Calculated properties

crystal  space group  case  functional  remark  result
methyltris(dimethylamino)silane (260 °C)  -  -  Ours   (PBE-D3)  -  saddle-point energy on oxide 0.34 eV; reaction energy on oxide -0.74 eV; log10 of the selectivity ratio in favor of oxide 7.53
(0001) surface of Ru after adding 2 C and 2 O (structure ID 92831f)  -  -  Ours   (PBEsol)  -  energy relative to the initial configuration -0.78 eV
rhombohedral CdThAsN  R-3m, No. 166  -  HSE06+D3  -  magnetic moment per atom 0.00 μB per atom
tetragonal HfGeSe  P4/nmm, No. 129  -  DFT (r2SCAN)  -  calculated VBM–CBM gap 0.00 eV
tetragonal IrCoP  P4/nmm, No. 129  (001)-oriented surface  RPBE  -  O adsorption energy (RPBE) 0.25 eV
MgZn2N2  Pmna  -  DFT (r2SCAN)  -  ΔEf -0.28 eV per atom
trigonal AlLiPH  P3m1, No. 156  (11-20)-oriented surface  r²SCAN+rVV10  -  surface energy σ 0.92 J/m^2
HS-Si(O)-Si-OH dimer structure  -  -  DFT (PBE)  -  combined strain and steric hindrance energy 0.90 eV per dimer; ionization energy (IE) 4.86 eV
monoclinic RuThGe2  P21/m, No. 11  -  DFT (r2SCAN)  -  crystallographic density Dx 9.91 g/cm^3; energy relative to the most stable decomposition products 39 meV/atom; cohesion energy 5.67 eV per atom; N(EF) 0.27 per eV per atom
tetragonal Ni4Sb  I4/m, No. 87  -  DFT (r2SCAN)  -  crystallographic density Dx 9.78 g/cm^3; energy relative to the most stable decomposition products 52 meV/atom; cohesion energy 4.28 eV per atom; N(EF) 0.79 per eV per atom
tetragonal Pt4Pr2P3  I-4m2, No. 119  -  DFT (r2SCAN)  4f moments left out  magnetic moment per atom 0.00 μB per atom
SnS, doped with 10^18.6 cm⁻³ Na, grown at 300 °C with anion share 1  -  -  VASP (PBEsol with hybrid band edges)  an upper limit  base-10 logarithm of the compensating charge per cubic centimeter 12